DFT results

According to r2SCAN+rVV10 with HSE06 band edges, the KMgF3(110)/SiGe(110) interface has a valence band lineup (KMgF3 measured from SiGe) of -7.40 eV and a conduction band lineup (KMgF3 measured from SiGe) of 1.39 eV.
At the r2SCAN+rVV10 with HSE06 band edges level, a film of Zn(0001) on CaWO4(001) (scheelite structure) shows an Ec − EF at the interface of 1.06 eV.
At the HSE06 with spin–orbit coupling level, the Ge/InxAl1−xAs (x = 0.1875) heterojunction, pseudomorphic on GaAs(110) shows a valence band lineup (Ge measured from In0.1875Al0.8125As) of 0.979 eV, a calculated bandgap of Ge of 0.711 eV and a calculated bandgap of In0.1875Al0.8125As of 1.78 eV.
At the r2SCAN+rVV10 with HSE06 band edges level, a film of W(110) on Hf-terminated SrHfO3(101) (orthorhombic perovskite structure) shows an Ec − EF at the interface of 1.99 eV.